Computed values

| crystal | space group | case | functional | remark | result |
|---|---|---|---|---|---|
| Au2Al | Pnma | (0 0 1) slab, film thickness 8.9 Å | HSE06 | doubtful | density of states within about 0.2 eV of the Fermi level 0.346 states/eV per atom |
| Sc8Ir4ZnIn | C2/m | - | LDA | doubtful: it includes the strain energy of another functional's geometry | energy of mixing from Sc4Ir2In and Sc4Ir2Zn in the R-3m structure 7.283 meV/atom |
| GaNbO4 | I41md | - | r²SCAN+rVV10 | - | formation energy -2.57 eV/atom |
| YCu2O4 | I41/a | Zr substituting for Y, 1 in 4 | SevenNet-0 (machine-learned potential) | - | substitution energy -0.14 eV |
| BaGaSbF | P4/nmm | neutral N interstitial, 32-atom cell, from the pure elements | r²SCAN+D3(BJ)-ATM | - | formation energy 0.75 eV |
| Li2PbGeCl6 | R3 | Sb-for-Ge substitution, 1 out of 4 | MACE-MPA-0 (machine-learned potential) | - | substitution energy 0.63 eV |
| HRhS2 | Pmn21 | freestanding sheet, 1-layer | r²SCAN+D3(BJ) | - | electron affinity 4.83 eV |
| NbO2I | Pnma | sheet, 2 layers | HSE06+D3(BJ) | - | ionization potential 6.28 eV |
| Cs2Ni3S4 | Fmmm | (1 1 0) slab, film thickness 10.1 Å | GGA-PBEsol | - | surface energy 0.80 J/m2 |
| La2AgCu3 | Fmmm | Pd-for-Ag substitution, 1 out of 6 | AM05 | - | density of states within about 0.4 eV of the Fermi level 0.667 states/eV per atom |
| HgZn4Te5 | Imm2 | - | Stillinger-Weber (force field) | - | bulk modulus 50 GPa |
| NbCoAl | Pnma | - | GGA-PBEsol | - | elastic Debye temperature 322.0 K |
| Al3BN2P2 | P3m1 | (11-20) slab, film thickness 6.6 Å | PET-MAD-S 1.6 (machine-learned potential) | - | surface energy 0.75 J/m2 |
| NpOSe | P4/nmm | (1 0 0) slab, film thickness 5.7 Å | r²SCAN | - | magnetic moment 1.00 μB/atom |
| MgVSiO5 | Cc | neutral Mg vacancy, 32-atom cell | r²SCAN | - | mean outward shift of the defect site's first shell of neighbours 0.175 Å; largest shift of a host atom 0.308 Å |
| WMo3Se3Te5 | P1 | Br substituting for Te (site 2 of 5), 1 in 10 | r²SCAN | - | net spin moment of the cell 1 μB; largest spin moment on one atom 0.331 μB |
| Ca4AgCuN2 | Amm2 | (0 1 0) slab, film thickness 3.5 Å | GGA-PBEsol | - | electron affinity 2.24 eV |
| Ti4Co3Pd | R-3m | - | MACE-MPA-0 (machine-learned potential) | - | lowest optical phonon at the zone centre (negative if imaginary) 71.20 cm⁻¹ |
| HfP2S6 | Fdd2 | Te-for-P substitution, 1 out of 8 | TPSSh | - | calculated widest gap near the Fermi level 1.222 eV; calculated gap between filled and empty levels 1.126 eV; net spin moment of the cell 1 μB; largest spin moment on one atom 0.179 μB |
| La4AlSbSeS | P-1 | - | r²SCAN | - | calculated band gap 0.00 eV |
| Y3Al2 | P4/mbm | neutral Al-on-Y antisite (6-fold site), 30-atom cell, Y-rich | r²SCAN | - | formation energy 2.54 eV |
| SiP | - | sheet | r²SCAN+D3(BJ) | - | ionization potential 6.11 eV |
| LaIrPtSi2 | P4/nmm | (1 0 0) slab, film thickness 4.2 Å | HSE06 | doubtful: it includes the strain energy of another functional's geometry | surface energy 1.70 J/m2 |
| Ba2V2O5 | P4/mmm | neutral vanadium vacancy defect, pure-element reservoirs, 36-atom supercell | GGA-PBEsol | doubtful: the cells may be in different spin or electronic states, so their differences needn't come from the stated change | formation energy 1.60 eV |
| Ge2Si5 | I-4m2 | Sn-for-Ge substitution (site 2 of 2), x_Sn = 25% | DD-RSH-CAM | - | calculated widest gap near the Fermi level 0.592 eV; calculated gap between filled and empty levels 0.592 eV |
| tetragonal PbTiO3 | - | Se-for-Ti substitution, 1 out of 8 | HSE06 | - | calculated widest gap near the Fermi level 3.376 eV; calculated gap between filled and empty levels 3.376 eV |
| HfTiWGe6 | P2 | - | vdW-DF-cx | - | density of states within about 0.4 eV of the Fermi level 0.323 states/eV per atom |
| ZrPd2Si2 | Cmc21 | (010) surface, 22.4 Å film | GGA-PBEsol | - | density of states within about 0.2 eV of the Fermi level 0.457 states/eV per atom |
| ScHfMo4 | F-43m | neutral Sc vacancy defect, calculated in a cell of 24 atoms | GGA-PBEsol | - | density of states within about 0.4 eV of the Fermi level 0.953 states/eV per atom |
| VPd5 | Cmmm | (0 1 0) slab, film thickness 17.1 Å | HSE06 | - | magnetic moment 0.28 μB/atom |
| Ca2MgS3 | Immm | - | HSE06 | - | calculated band gap 3.66 eV |
| InGa3Se4 | - | freestanding sheet | HISS | doubtful | electron affinity 3.72 eV |